First-principles data

NbNdCa2O6 (space group R3, No. 146), U: 5, valence: 3 by r2SCAN+U, with Nd³⁺ and U = 5 eV => highest filled 4f level in r2SCAN+U -2.1 eV, bottom of the unoccupied 4f states (r2SCAN+U) 5.0 eV
HfO2: monoclinic HfO2 with 1 C and 2 N added, and 2 O removed, structure 1ce7e3 by our DFT code (PBEsol) => energy difference ΔE with respect to the starting configuration -1.39 eV
AgYTe2 (space group P-421m, No. 113), H_i by r2SCAN, against HSE06's band edges => donor CTL below the CB minimum 0.78 eV, acceptor level of interstitial hydrogen above the valence-band maximum 0.69 eV, deepest defect level measured from the nearest band edge 0.69 eV
zircon-type VLaO4 by r2SCAN, with faces that PET-OMat relaxed and DFT didn't => E_f of a 5 nm particle (ML-relaxed slabs, no DFT relaxation) -3.215 eV atom⁻¹
crystal of GeO2 grown at anion share 1 and a temperature of 750 °C, with aluminum doping of 10^15.5 per cm³ by VASP (PBEsol with hybrid band edges) => acceptor energy level 0.313 eV
PbPt3Cs (space group I4/mmm, No. 139) by a learned potential, which relaxed it where DFT didn't => volume from machine-learning force field relaxation without DFT refinement 26.89 Å^3/atom, MLIP formation energy of the MLIP-relaxed structure -0.074 eV atom⁻¹, E_hull (ML potential only, no DFT relaxation) 66 meV atom⁻¹
FeDySi (space group P4/nmm, No. 129) by DFT-r2SCAN (remark: 4f levels left out) => computed band-gap energy 0.00 eV
Cs6AcScAs4O16 (space group C2/m, No. 12) by DFT-r2SCAN => volume per atom 19.2 Å^3/atom